Simulation summary

According to HSE06@PBE, SnZn4O5 (I-4) has a theoretical band gap of 1.7 eV. At the HSEsol level, C1 Ca6 O2 Si1 (Fm-3m, No. 225) shows a theoretical band gap of 0.6 eV. At the DFT-r2SCAN level, the (110) face of Co2ZrGa Heusler alloy (6.3 Å thick layer) shows a theoretical band gap of 0.0 eV. According to HSE06@PBE, ordered GeS0.5Se0.25Te0.25 (Cm, No. 8) has a theoretical band gap of 0.5 eV. At the DFT-PBEsol level, the (001) face of Au1 Sb2 Sn2 (C2/c, No. 15) (13.0 Å thick layer) shows a theoretical band gap of 0.0 eV. According to DFT (LDA), the (110) surface of YScN2 (P4/mmm) (7.0 Å film) (remark: doubtful: the gap is so narrow that the bands may be crossed or inverted) has a theoretical band gap of 0.0 eV. At the HSE06@PBE level, Al1 B1 N2 (Cm, No. 8) shows a theoretical band gap of 3.6 eV. According to vdW-DF-cx, In1 N3 Sc2 (I4/mmm, No. 139) has a theoretical band gap of 0.5 eV.